Computed values

tetragonal Re2TcO7 (I-4m2, No. 119), (100) face | DFT (r2SCAN) | work function 5.22 eV
orthorhombic Sr3Nb2As4 (Pmn2_1, No. 31) | PET-MAD, harmonic, on a structure that the potential relaxed and DFT didn't | MLIP-predicted lowest ω_opt(Γ) (< 0 if imaginary) 41 cm⁻¹ | highest zone-centre mode wavenumber from an ML force field neglecting LO/TO splitting 281 cm⁻¹ | phonon ω_min over cell-doubling q (ML potential, < 0 if imaginary) 22 cm⁻¹ | largest imaginary phonon frequency from a machine-learning potential (given as negative, 0 if none) 0 cm⁻¹ | highest phonon frequency from a machine-learned interatomic potential 282 cm⁻¹ | MLIP-predicted mean phonon wavenumber 140 cm⁻¹